Simulation summary

amorphous InGaZnO4 quenched at 3 K/ps, Zn atom (bonded to 4 O; 2.82 Å from the defect) at interstitial H (charge -1; as a hydroxyl; nearest metals Zn at 2.5 Å, Ga at 2.7 Å, Ga at 2.8 Å, Zn at 2.8 Å and In at 2.9 Å)
functional: r2SCAN
remark: such values missed their lab check; a learned potential made the glass; metals trap two of the electrons, and in HSE06 such forms are almost never as stable as charge +1
⁶⁷Zn NQCC (C_Q): -29.8 MHz
quadrupolar asymmetry parameter ηQ: 0.45